First-principles data

Calculations on ThMg2P2 (space group P-3m1) with r2SCAN meta-GGA yield a net moment of 0.0 μB per atom.
Calculations on CsNb3O6 (space group Cm) with r²SCAN+rVV10 (remark: the magnetic order is undecided) yield a net moment of 0.2 μB per atom.
With r2SCAN meta-GGA, we obtain for HfTa2B2C2 (space group P63/mmc) a net moment of 0.0 μB per atom.
Calculations on Be2V2O7 (space group C2/c) with r²SCAN+rVV10 yield a net moment of 0.0 μB per atom.
Calculations on Cs4ZrTiAs4 (space group I222) with r2SCAN meta-GGA yield a net moment of 0.0 μB per atom.
Calculations on Fe6SnGe (space group P-6m2) with r2SCAN meta-GGA yield a net moment of 2.0 μB per atom.
Calculations on Th2NS (space group R-3m) with r2SCAN meta-GGA yield a net moment of 0.0 μB per atom.
Calculations on AgZn2AlTe4 (space group I-42m) with HSEsol yield a net moment of 0.0 μB per atom.
Calculations on Dy2NiSi6 (space group Cmce) with r2SCAN meta-GGA (remark: 4f moments left out) yield a net moment of 0.0 μB per atom.
With r2SCAN meta-GGA, we obtain for BaCa3(O2)4 (space group P2/c) a net moment of 0.0 μB per atom.
Calculations on BaCuScTe3 (space group Cmcm) with r2SCAN meta-GGA yield a net moment of 0.0 μB per atom.
Calculations on Ba7Nb2O12 (space group P2/c) with r2SCAN meta-GGA yield a net moment of 0.0 μB per atom.
With optB86b-vdW, we obtain for beta-gallium(II) sulfide (space group P63/mmc) a net moment of 0.0 μB per atom.
Calculations on RbInO2 (space group I-42d) with r²SCAN+rVV10 yield a net moment of 0.0 μB per atom.
Calculations on Heusler Au2CuAl with r2SCAN meta-GGA yield a net moment of 0.0 μB per atom.
With r2SCAN meta-GGA, we obtain for Re2RuN (space group P-6m2) a net moment of 0.0 μB per atom.
Calculations on NaSbS2 (space group P1) with HSE06 hybrid DFT yield a net moment of 0.0 μB per atom.
Calculations on PrMnB4 (space group I4/mmm) with r2SCAN meta-GGA (remark: 4f moments left out) yield a net moment of 0.0 μB per atom.
Calculations on AuAl3P2Te2 (space group P-4m2) with r²SCAN+rVV10 yield a net moment of 0.0 μB per atom.
With r2SCAN meta-GGA, we obtain for NiPt2Si3 (space group P212121) a net moment of 0.0 μB per atom.
Calculations on CaIn2I4 (space group Pnma) with r2SCAN meta-GGA yield a net moment of 0.0 μB per atom.
With r²SCAN+rVV10, we obtain for NaPtSc6I12 (space group R-3) (remark: the magnetic order is undecided) a net moment of 0.1 μB per atom.
Calculations on Li6AgPb8Cl24 (space group C2) with HSEsol yield a net moment of 0.0 μB per atom.
Calculations on TlFe(CO3)(SeO3) (space group P31c) with r²SCAN+U+rVV10 yield a net moment of 0.0 μB per atom.